Simulation summary

At the DFT (r2SCAN) level, tetragonal Cu4MnTe4 (I-42m, #121) shows a near-Fermi-level density of states (DOS, window half-width ≈ 0.2 eV) of 0.457 states/eV per atom, a spin polarization P close to the Fermi level of 26.19 %, a G_Hill of 20.95 GPa, a Hill Young's modulus E_H of 55.92 GPa, an elastic stiffness constant C11 of 72.84 GPa and an elastic stiffness constant C12 of 47.14 GPa.
According to DFT-PBEsol, orthorhombic Hf4FeCu3 (Pmmm, #47) (under biaxial strain of +2.4% in the (001) plane) has a near-Fermi-level density of states (DOS, window half-width ≈ 0.2 eV) of 1.017 states/eV per atom, a spin polarization P close to the Fermi level of 1.09 %, a largest on-site spin moment of 0.434 μ_B and a mean in-plane stress σ_∥ (positive = tensile) of 4.850 GPa.
At the BEEF-vdW level, orthorhombic MoP2 (molybdenum diphosphide) (Cmc2_1, #36) shows a near-Fermi-level density of states (DOS, window half-width ≈ 0.2 eV) of 0.175 states/eV per atom.
According to r2SCAN+rVV10, Ag4Au5Pd (P2/m) has a near-Fermi-level density of states (DOS, window half-width ≈ 0.2 eV) of 0.290 states/eV per atom.
At the MN12-SX level, tetragonal NiAg6Al (P4/mmm, #123) shows a near-Fermi-level density of states (DOS, window half-width ≈ 0.2 eV) of 0.301 states/eV per atom.
At the DFT (r2SCAN) level, rhombohedral Ni2CuIn4 (R-3m, #166) shows a near-Fermi-level density of states (DOS, window half-width ≈ 0.2 eV) of 0.512 states/eV per atom, a G_Hill of 23.52 GPa, a Hill Young's modulus E_H of 64.74 GPa, an elastic stiffness constant C11 of 115.8 GPa, an elastic stiffness constant C12 of 73.78 GPa and an elastic stiffness constant C13 of 76.05 GPa.
At the rSCAN level, tetragonal Pt5SnSb (P4/mmm, #123) (P = 12 GPa) shows a near-Fermi-level density of states (DOS, window half-width ≈ 0.2 eV) of 0.377 states/eV per atom.
According to hybrid DFT (HSE06), cubic BaPd5 (F-43m, #216) has a near-Fermi-level density of states (DOS, window half-width ≈ 0.2 eV) of 0.622 states/eV per atom.
According to hybrid DFT (HSE06), Fe2Sb3 (R-3c) has a near-Fermi-level density of states (DOS, window half-width ≈ 0.2 eV) of 0.296 states/eV per atom, a spin polarization P close to the Fermi level of 16.16 % and a largest on-site spin moment of 3.066 μ_B.
According to TM, tetragonal MgFe2B2 (I4/mmm, #139) (remark: not the ground state) has a near-Fermi-level density of states (DOS, window half-width ≈ 0.2 eV) of 0.373 states/eV per atom, a spin polarization P close to the Fermi level of -16.70 % and a largest on-site spin moment of 1.359 μ_B.
At the vdW-DF-cx level, monoclinic Y2FeMoCSi2 (Cm, #8) shows a near-Fermi-level density of states (DOS, window half-width ≈ 0.2 eV) of 0.650 states/eV per atom.
According to DFT-PBEsol, cubic NpS (neptunium monosulfide) (Pm-3m, #221) has a near-Fermi-level density of states (DOS, window half-width ≈ 0.2 eV) of 2.320 states/eV per atom, an average band velocity magnitude at E_F of 1.698 10⁵ m/s, a spin polarization P close to the Fermi level of 83.29 %, a G_Hill of 53.86 GPa, a Hill Young's modulus E_H of 138.8 GPa and an elastic stiffness constant C11 of 185.5 GPa.